Calculated properties

According to PBEsol, TaPd2Cu [P4/mmm] has a formation energy of -0.27 eV per atom.

At the r2SCAN level, Ba4TeSI2 [Imma] shows a formation energy of -1.98 eV per atom.